First-principles data

When cubic Zn4SeS3 (space group No. 215) is calculated with PET-OMat-S (machine-learned potential), the shear modulus (Hill average) is 32.40 GPa, the Young's modulus (Hill average) is 83.46 GPa, the elastic constant C11 is 92.57 GPa, the elastic constant C12 is 52.14 GPa, the elastic constant C44 is 44.45 GPa and the Poisson's ratio (Hill average) is 0.288. When cubic RhCo3 (space group No. 221) is calculated with MACE-MPA-0 (machine-learned potential), the shear modulus (Hill average) is 105.9 GPa, the Young's modulus (Hill average) is 268.4 GPa, the elastic constant C11 is 289.8 GPa, the elastic constant C12 is 144.2 GPa, the elastic constant C44 is 136.0 GPa and the Poisson's ratio (Hill average) is 0.268. When trigonal BAl2As3 (space group No. 156) is calculated with PBEsol, the shear modulus (Hill average) is 46.91 GPa, the Young's modulus (Hill average) is 118.2 GPa, the elastic constant C11 is 142.1 GPa, the elastic constant C12 is 45.75 GPa and the elastic constant C13 is 44.39 GPa. Experimentally, C (Fd-3m) has a shear modulus of 540 GPa (diamond), a Young's modulus of 1100 GPa (diamond, bulk), a C11 of 1076 GPa (diamond, single crystal, 298 K, adiabatic), a C12 of 125 GPa (diamond, 300 K) and a C44 of 576 GPa (diamond, 300 K). We ran PBE on cubic carbon (space group No. 227) and found that its shear modulus (Hill average) is 517.0 GPa, its Young's modulus (Hill average) is 1110 GPa, its elastic constant C11 is 1051 GPa, its elastic constant C12 is 126.2 GPa and its elastic constant C44 is 557.2 GPa.